First-principles data

HSE run on SnGe₅Te₆ in #6, neutral Teᵢ, 24-atom cell, from the pure elements (remark: doubtful: it includes the strain energy of another functional's geometry) finished: formation enthalpy = 2.45 eV
HSE run on La2ZrRh4Sb3 in P-4m2, neutral Sb vacancy (4-fold site), 30-atom cell, from the pure elements (remark: doubtful: it includes the strain energy of another functional's geometry) finished: formation enthalpy = 4.37 eV